Calculated properties

Formula & Space group & Case & Functional & Remark & Formation energy [eV] \\
\hline
La3ScSn12 & P4/mmm & neutral Sn vacancy (site 5 of 5), 32-atom cell, from the pure elements & r²SCAN & - & 0.27 \\
La6IrTe2 & P31m & neutral Ir-on-Te antisite, 27-atom cell, from the pure elements & HSE06 & doubtful: it includes the strain energy of another functional's geometry & 3.14 \\
Au2Ge2La & No. 129 & neutral gold vacancy (4-fold site), 30-atom cell, from the pure elements & SG4 & doubtful: it includes the strain energy of another functional's geometry & 1.41 \\
GaIn6N8Sc & No. 12 & neutral nitrogen vacancy (site 3 of 4), 32-atom cell, from the pure elements & r²SCAN & - & 2.43 \\
Ru4Si3V & No. 123 & neutral silicon vacancy (site 1 of 3), 32-atom cell, from the pure elements & PBEsol & - & 0.70 \\
Au2CaZn5 & No. 71 & neutral carbon interstitial defect, 24-atom cell, from the pure elements & vdW-DF-C09 & doubtful: it includes the strain energy of another functional's geometry & 2.35 \\
Cl6CoTc & No. 162 & neutral technetium interstitial, 24-atom cell, from the pure elements & HSE06 & doubtful: it includes the strain energy of another functional's geometry & 1.72 \\
IrMgPtZn & No. 216 & neutral antisite magnesium on the iridium sublattice, 32-atom cell, from the pure elements & HSE06 & doubtful: it includes the strain energy of another functional's geometry & -0.25 \\
LaMgSn6 & No. 123 & neutral lanthanum vacancy, 32-atom cell, from the pure elements & PBEsol & - & 3.06 \\
Mo2STe3 & No. 187 & neutral antisite molybdenum on the tellurium sublattice (site 3 of 3), 36-atom cell, from the pure elements & MACE-MPA-0 (machine-learned potential) & doubtful: it includes the strain energy of another functional's geometry & 3.10 \\
B4YZr & No. 191 & neutral boron vacancy, 24-atom cell, from the pure elements & r²SCAN & - & 3.48 \\
Al4MgPd3Y2 & No. 115 & neutral aluminum vacancy (site 3 of 3), 30-atom cell, from the pure elements & HSE06 & doubtful: it includes the strain energy of another functional's geometry & 0.59 \\
Hg2MgTe5Zn2 & No. 8 & neutral antisite mercury on the zinc sublattice (site 1 of 2), 30-atom cell, from the pure elements & HSE06 & doubtful: it includes the strain energy of another functional's geometry & 0.61 \\
Ge7Si2C3 & Cm & neutral C vacancy (site 3 of 3), 36-atom cell, from the pure elements & r²SCAN & - & -0.35 \\
GaRh7 & No. 225 & neutral rhodium vacancy (next to 12 Rh), 32-atom cell, Ga-rich & HSE06 & doubtful: it includes the strain energy of another functional's geometry & 2.27 \\
Hf5Si4 & P-31m & neutral Hf vacancy (8-fold site), 54-atom cell, Si-rich & HSE06 & doubtful: it includes the strain energy of another functional's geometry & 1.51 \\